Simulation summary

Task: estimate the GGA-PBEsol result for Fe-doped m-ZrO2 (P21/c), 18.8 cat% Fe, with 4.69% compensating O vacancies (fully relaxed Zr26Fe6O61 supercell, one special quasi-random structure) (remark: not checked against measurements; the gap is narrow, which makes responses unsure; an electronic state is unsure).
Answer: average high-frequency dielectric constant ε∞ 5.70

Task: estimate the HSE06 on r²SCAN geometries result for an O atom (bonded to 2 In, 1 Ga and 1 Zn; 3.02 Å from the defect) at an O vacancy holding one H (charge +1; as H on metal; the missing O was bonded to 2 In and 1 Ga; nearest metals Ga at 1.9 Å, In at 2.0 Å, In at 2.4 Å, Ga at 3.3 Å and Zn at 3.4 Å) in non-crystalline InGaZnO4 formed by cooling at 3 kelvin per picosecond (remark: such values missed their lab check; a learned potential made the glass).
Answer: ¹⁷O C_Q -2.72 MHz

Q: What does HSE06 on r²SCAN+rVV10 geometries give for non-ferroelectric orthorhombic HfO2 with Pbcn symmetry (εxx = εyy = +3% referred to the polar phase's (011) plane, this phase's own lowest-energy orientation) (remark: not checked against measurements)?
A: The calculated electronic band gap is 6.26 eV.

Q: What does r²SCAN give for substitutional O on the N site at a mixed-type threading dislocation with b = a + c in aluminium nitride (P63mc, No. 186) (b = 1/3⟨11-23⟩, line direction [0001], slip plane (1-100), lowest-energy core found, one defect every 10.0 Å along the line)?
A: The shortest bond length of O at the dislocation core in the +1 charge state is 1.76 Å, the Löwdin charge on O at the dislocation core in charge state +1 is -0.82 e, the distance of the lowest-energy site from the dislocation core centre, charge state +1 is 4.4 Å and the excess Voronoi volume, in the undecorated dislocation core, of the lowest-energy site for defect charge +1 is 3.4 %.

Q: What does HSE06 at r²SCAN's lattice give for the C_O-H_i associate in α-quartz silicon dioxide (P3221, No. 154) (q = 0, point group C1)?
A: The C–H bond length at the defect is 1.085 Å.

Q: What does TASK give for interstitial O atom in the vicinity of the SiO2/Si3N4 interface (d = 5.5 Å from interface 1 into a-SiO2, bonding: 2 Si (q = 0), 2 Si (q = -2)) (remark: one site in one model; the defect moves or rebonds away from this site; not converged with the cell's size; its depth differs with its charge; the same calculation in HSE06 missed its lab check)?
A: The 0/-2 CTL referenced to the VBM of amorphous Si3N4 is 1.01 eV.

Q: What does dielectric-dependent range-separated hybrid r²SCAN give for C on Se's site in free-standing monolayer MoSSe (Janus 2H) (remark: a charge is only barely stable; such values missed their lab check)?
A: The (0/+1) defect level above the top of the valence band is 0.08 eV, the (0/+1) defect level below the bottom of the conduction band is 2.51 eV and the vacuum-referenced (+1/0) charge transition level is -6.25 eV.

Q: What does HSE06+rVV10 on r²SCAN+rVV10 geometries give for single Mo atom on freestanding InSe monolayer with one Se vacancy in the top Se layer (remark: the same calculation in r2SCAN+rVV10 missed its lab check; the highest hop lies on one face, not in the crossing)?
A: The penetration transition-state energy vs. free atom is -1.45 eV and the relative energy of the pass-through transition state (zero: adatom on pristine sheet) is -0.47 eV.

Q: What does r²SCAN+rVV10 give for the reaction MoCp2H2 → MoH(C5H5)2* + H* (MoCp2H2 = bis(cyclopentadienyl)dihydridomolybdenum) on a-WO3 with 4.1 OH/nm² (W native oxide model) (in-plane cell area 1.46 nm²) (remark: not checked against measurements; one patch of a glass that a learned potential made)?
A: The ΔEr for forming the adsorbed products from the non-interacting reactants is -0.60 eV.

Q: What does CCSD(T)//ωB97X-D3(BJ) give for the gas-phase dissociative electron attachment e⁻ + ZnMe(vinyl) → ZnMe + C2H3⁻ (remark: not checked against measurements)?
A: The thermochemical reaction threshold ΔE(0 K) is 2.93 eV.

Q: What does transition-state theory on HSE06-D3(BJ)//r²SCAN+rVV10 give for (2,4-dimethylpentadienyl)(ethylcyclopentadienyl)ruthenium adsorbed on a full inhibitor layer of acetylacetone (enol) (bound by Hacac + NH2* → C5H7O2* + NH3; 3.4 per nm²), less one molecule per cell, on amorphous Si3N4 with 4.3×10¹⁴ cm⁻² NH2 and 4.3×10¹⁴ cm⁻² NH (10 Pa gas pressure, 1.16 nm² cell) (remark: not checked against measurements; crowded by its periodic images; one patch of a glass that a learned potential made; the slab has a lower form; with estimated vibrations)?
A: The log10(equilibrium coverage) of the molecularly adsorbed species at 250 °C, as a fraction of sites and with reactions neglected is -7.3.

Task: estimate the r²SCAN+rVV10 result for a free-standing (100) slab of polar orthorhombic (Pca21) Hf0.5Zr0.5O2 with 6 cation layers (polar axis along c, alternating Hf and Zr planes, clean surfaces) (remark: not checked against measurements).
Answer: mean cation–O bond length for 2-coordinate O on the negatively polarized surface 2.02 Å, average Bader charge of O bonded to 2 cations at the negative polar face -1.27 e, mean cation–O bond length for 3-coordinate O on the negatively polarized surface 2.08 Å, average Bader charge of O bonded to 3 cations at the negative polar face -1.31 e, mean cation–O bond length for 4-coordinate O on the negatively polarized surface 2.23 Å and average Bader charge of O bonded to 4 cations at the negative polar face -1.35 e

Task: estimate the r²SCAN+rVV10 with HSE06 band edges result for Zn on Mo's site in 2H-MoS2 (P63/mmc).
Answer: (-1/0) defect level above the top of the valence band 0.38 eV, (-1/0) defect level below the bottom of the conduction band 1.10 eV, (-2/-1) defect level above the top of the valence band 1.05 eV and (-2/-1) defect level below the bottom of the conduction band 0.43 eV

Task: estimate the r²SCAN+rVV10//rev-vdW-DF2 result for C2H6* → C2H5* + H* on Rh(111) (remark: the same calculation in rev-vdW-DF2 missed its lab check; the slab's lower magnetic state isn't used).
Answer: Ea from the adsorbed reactant 0.54 eV and transition-state energy referenced to the vapor-phase reactant 0.14 eV

Task: estimate the B3LYP-D4/C-PCM result for the aqueous cleavage of the Si-Si bond of SiH2(OH)-SiH2PH2 (a cluster model of phosphorus-doped silicon) by OH⁻ (3 added explicit waters, c(etchant) = 1 mol/L, along the associative path) (remark: this method missed its lab check).
Answer: free energy rise between the two structures that determine the ωB97M-V barrier (25 °C) 64.9 kJ mol⁻¹

Task: estimate the RPBE//rev-vdW-DF2 result for C2H5/Ir(111) (slab cell with a surface area of 1.03 nm²).
Answer: mean energy of formation per adsorbate from CH4(g) and H2(g) at 1.0 per nm² 1.58 eV, mean energy of formation per adsorbate from CH4(g) and H2(g) at 1.9 per nm² 1.59 eV, mean energy of formation per adsorbate from CH4(g) and H2(g) at 2.9 per nm² 1.59 eV, mean energy of formation per adsorbate from CH4(g) and H2(g) at 3.9 per nm² 1.60 eV, mean energy of formation per adsorbate from CH4(g) and H2(g) at 4.8 per nm² 1.77 eV and mean energy of formation per adsorbate from CH4(g) and H2(g) at 5.8 per nm² 1.96 eV